Computed values

formula & space group & method & remark & calculated band-gap energy [eV] \\
\hline
monoclinic neodymium orthophosphate & - & hybrid DFT (HSE06) & 4f levels left out & 7.48 \\
Ac$_{3}$Al$_{3}$Si$_{3}$O$_{12}$N$_{2}$ & C2, no. 5 & DD-r2SCANH with spin-orbit coupling & - & 6.44 \\